DFT results

formula  system  functional  remark  ¹⁷O quadrupolar coupling constant C_Q [MHz]
amorphous phase of In-Ga-Zn-O with 1:4:1 cation stoichiometry  O atom (bonded to 2 In and 1 Ga; 2.29 Å from the defect) at interstitial H (charge -1; as a hydroxyl; nearest metals Ga at 2.5 Å, Ga at 2.7 Å, In at 2.7 Å, In at 2.7 Å and Zn at 2.8 Å)  LAK on r2SCAN geometries  such values missed their lab check; a learned potential made the glass; metals trap two of the electrons, and in HSE06 such forms are almost never as stable as charge +1; includes a lasting rearrangement of the glass  5.31